DFT results

Within PBEsol, SnGeSTe (space group Pm) (+0.5% biaxial strain parallel to (100)) is found to have a lowest zone-center optical phonon frequency (negative if imaginary) of 55.04 cm^-1.
Within LDA, PbSe (space group R-3m) (remark: doubtful: it relaxed to a cell whose proportions differ from the given one's by over 8%) is found to have a calculated direct gap E<sub>g</sub>,dir of 0.558 eV. When PbSe (rocksalt, Fm-3m) is measured, the smallest direct gap is 0.29 eV (300 K, direct).
Ca2GaSn (space group Amm2) was studied in r2SCAN+D3(BJ) (remark: doubtful: it includes the strain energy of another functional's geometry), where its formation energy equals -0.70 eV per atom.
CsTlCu2Br3Cl (space group P1) (-1.2% biaxial strain in the (001) plane) was studied in DD-RSH-CAM+SOC, where its calculated direct gap E<sub>g</sub>,dir equals 4.980 eV.
Within PET-OMat-S (machine-learned potential), K4SeTe (space group R-3m) is found to have an average volume per atom of 42.6 A^3/atom.
Within TPSSh, CaV<sub>2</sub>O<sub>6</sub> (space group C2/m) ([001] axis strained uniaxially by -1%) is found to have a calculated energy band gap of 3.89 eV.
Within rev-vdW-DF2, SrHg<sub>2</sub>Ge<sub>2</sub> (space group I4/mmm) (constrained to the SrHg<sub>2</sub>In<sub>2</sub> lattice) (remark: without LO-TO splitting) is found to have a highest Γ-point phonon frequency of 104 cm^-1.
ClF<sub>3</sub> (space group Cmc2<sub>1</sub>) was studied in PBEsol+D3 (remark: without LO-TO splitting), where its highest Γ-point phonon frequency equals 690 cm^-1.